First-principles data

| compound | symmetry | case | theory | remark | result |
|---|---|---|---|---|---|
| GaN(10-10) fully covered by NH2 on the top Ga sites and H on the top N sites, one per site | - | reaction N-GaMe2* + NH3 → N-GaMe(NH2)* + CH4 (co-reactant's ligand exchange; following N-H* + GaMe3 → N-GaMe2* + CH4; the grafted Ga is bonded to one N and one NH2 of the surface), in-plane supercell area 0.99 nm² | transition-state theory on r²SCAN+rVV10 | this method missed its lab check on barriers | log10 r (r in s⁻¹ per free site), from the gas phase at 1 Torr and 100 °C -17.0; log10 r (r in s⁻¹ per free site), from the gas phase at 1 Torr and 200 °C -12.6; log10 r (r in s⁻¹ per free site), from the gas phase at 1 Torr and 300 °C -9.7; log10 r (r in s⁻¹ per free site), from the gas phase at 1 Torr and 400 °C -7.7; log10[k(100 °C)/s⁻¹], starting from the adsorbed state -12.6; log10[k(200 °C)/s⁻¹], starting from the adsorbed state -7.1 |
| β-Si3N4(0001) surface with 6.0 NH2 and 6.0 NH groups per nm² | - | Si atom (in ClH7HfN3Si; bonded to 2 H, 2 N and Cl) of the adsorbed product of the step Hf-N-H* + SiH2Cl2 → Hf-N-SiH2Cl* + HCl (earlier: HfCl4 binds at N-H and loses Cl as HCl, then NH3 replaces the grafted group's Cl with NH2, releasing HCl (three times)), adsorbed at a surface density of 0.67 × 10¹⁴ per cm² | r²SCAN+rVV10 | the product may have lower forms | smallest bond length d(Si–H) 1.48 Å; largest bonded Si–H distance 1.49 Å; smallest bond length d(Si–N) 1.72 Å; largest bonded Si–N distance 1.98 Å; internuclear distance of the silicon-chlorine bond 2.36 Å; height z (z = 0 at the top heavy atom of the adsorbate-free surface) 3.0 Å |
| InGaZnO4 (amorphous) | - | O atom (bonded to 1 In, 1 Ga and 1 Zn; 2.79 Å from the defect) at an O vacancy holding two H (charge +2; as one H on metal and a hydroxyl; the missing O was bonded to 3 In and 1 Zn; nearest metals Zn at 1.7 Å, In at 2.2 Å, In at 2.3 Å, In at 2.5 Å and Zn at 3.0 Å) | r²SCAN | such values missed their lab check; a learned potential made the glass | ¹⁷O quadrupole coupling constant (C_Q) 3.80 MHz; EFG asymmetry parameter η 0.89 |
| amorphous In-Ga-Zn-O (In:Ga:Zn = 2:2:1) | - | O atom (bonded to 2 Ga and 1 Zn at 1.83 to 2.02 Å), defect-free quenched configuration #1 | HSE06 on r²SCAN geometries | such values missed their lab check; a learned potential made the glass | ¹⁷O quadrupole coupling constant (C_Q) 4.75 MHz |
| ZrCuSi | Pnma | r2SCAN structure, axes b < a < c | PBEsol + Boltzmann transport with a constant relaxation time | the same calculation in r2SCAN missed its lab check on Hall coefficients for a constant mean free path | ordinary low-field Hall coefficient RH for B ∥ a at 295 K (negative for electrons) 3.43 ×10⁻¹⁰ m³/C; low-field Hall coefficient R0 for H ∥ b at T = 295 K 4.58 ×10⁻¹⁰ m³/C; 295 K low-field ordinary Hall coefficient (B along c, electrons negative, holes positive) 2.91 ×10⁻¹⁰ m³/C; ordinary ⟨RH⟩ (295 K, B → 0, orientation average) 3.64 ×10⁻¹⁰ m³/C |
| gaseous NbCl2 | - | name: niobium dichloride | ωB97M-V//ωB97X-D3(BJ) | - | ground-state spin multiplicity (2S + 1) 4 |
| amorphous In-Ga-Zn-O (In:Ga:Zn = 1:3:6) | - | O atom (bonded to 1 In and 2 Ga; 3.32 Å from the defect) at interstitial H (charge +1; as a hydroxyl; nearest metals Ga at 2.3 Å, Zn at 2.5 Å, In at 2.6 Å, In at 2.9 Å and Ga at 2.9 Å) | LAK on r²SCAN geometries | such values missed their lab check; a learned potential made the glass | ¹⁷O quadrupole coupling constant (C_Q) 4.79 MHz |
| gaseous Cu(dmap)2 | - | name: bis(1-dimethylamino-2-propoxo)copper | ωB97M-V//ωB97X-D3(BJ) | - | E(cation, optimized) − E(cation, neutral geometry) -0.58 eV |